Compound & Space group & Method & Result \\
\hline
Ni3AlTe4 & I-42m & PET-OMat-S (machine-learned potential) & C44 13.20 GPa; highest Gamma-point phonon wavenumber of the calculated cell 282.8 cm-1; Poisson's ratio ν_H in the Hill approximation 0.421; longitudinal sound velocity v_l (polycrystalline) 3.592 km s⁻¹; transverse wave speed c_T in a polycrystalline solid 1.326 km s⁻¹; Debye temperature from elastic constants 153.6 K \\
Ca2Ir2GaGe & P4mm & MACE-MPA-0 (machine-learned potential) & C44 28.49 GPa; Poisson's ratio ν_H in the Hill approximation 0.265; longitudinal sound velocity v_l (polycrystalline) 3.761 km s⁻¹; transverse wave speed c_T in a polycrystalline solid 2.126 km s⁻¹; Debye temperature from elastic constants 254.7 K \\
Ti2PtAl3 & P63/mmc & MACE-MPA-0 (machine-learned potential) & C44 66.97 GPa; Poisson's ratio ν_H in the Hill approximation 0.269; longitudinal sound velocity v_l (polycrystalline) 5.739 km s⁻¹; transverse wave speed c_T in a polycrystalline solid 3.226 km s⁻¹; Debye temperature from elastic constants 425.0 K \\
Pt7Ag6 & R-3m & EAM (force field) & C44 27.49 GPa; Poisson's ratio ν_H in the Hill approximation 0.400; longitudinal sound velocity v_l (polycrystalline) 3.542 km s⁻¹; transverse wave speed c_T in a polycrystalline solid 1.444 km s⁻¹; Debye temperature from elastic constants 192.6 K \\
KTlSe2 & I4/mcm & r2SCAN & C44 9.36 GPa; Poisson's ratio ν_H in the Hill approximation 0.256; longitudinal sound velocity v_l (polycrystalline) 2.647 km s⁻¹; transverse wave speed c_T in a polycrystalline solid 1.516 km s⁻¹; Debye temperature from elastic constants 162.2 K \\
YRh2Sn & P63/mmc & PET-OMAD-S (machine-learned potential) & C44 42.26 GPa; Poisson's ratio ν_H in the Hill approximation 0.342; longitudinal sound velocity v_l (polycrystalline) 4.537 km s⁻¹; transverse wave speed c_T in a polycrystalline solid 2.224 km s⁻¹; Debye temperature from elastic constants 279.4 K \\
HfNiAuAl & P-3m1 & MACE-MPA-0 (machine-learned potential) & C44 66.79 GPa; Poisson's ratio ν_H in the Hill approximation 0.323; longitudinal sound velocity v_l (polycrystalline) 4.531 km s⁻¹; transverse wave speed c_T in a polycrystalline solid 2.316 km s⁻¹; Debye temperature from elastic constants 303.9 K \\
YHfP2 & R-3m & PET-MAD-S 1.6 (machine-learned potential) & C44 94.30 GPa; Poisson's ratio ν_H in the Hill approximation 0.242; longitudinal sound velocity v_l (polycrystalline) 5.428 km s⁻¹; transverse wave speed c_T in a polycrystalline solid 3.166 km s⁻¹; Debye temperature from elastic constants 384.8 K \\
BaMgZnGa2 & I-4m2 & MACE-MPA-0 (machine-learned potential) & C44 31.54 GPa; Poisson's ratio ν_H in the Hill approximation 0.247 \\
NiCu8Ga6 & R-3 & PET-OMat-S (machine-learned potential) & C44 31.09 GPa; Poisson's ratio ν_H in the Hill approximation 0.386; longitudinal sound velocity v_l (polycrystalline) 4.116 km s⁻¹; transverse wave speed c_T in a polycrystalline solid 1.772 km s⁻¹; Debye temperature from elastic constants 246.8 K \\
ordered Cd0.8Zn0.2Se & R3m & Stillinger-Weber (force field) & C44 26.23 GPa; Poisson's ratio ν_H in the Hill approximation 0.271; longitudinal sound velocity v_l (polycrystalline) 4.123 km s⁻¹; transverse wave speed c_T in a polycrystalline solid 2.311 km s⁻¹; Debye temperature from elastic constants 256.6 K \\
SrIrZn2 & R-3m & SevenNet-0 (machine-learned potential) & C44 16.30 GPa; Poisson's ratio ν_H in the Hill approximation 0.396; longitudinal sound velocity v_l (polycrystalline) 3.337 km s⁻¹; transverse wave speed c_T in a polycrystalline solid 1.387 km s⁻¹; Debye temperature from elastic constants 169.2 K \\